{"compound": "Ga2Ru", "space_group": "Fddd", "system": "pressure: 4.5 GPa", "method": "HSE06", "calculated direct band gap [eV]": 1.562}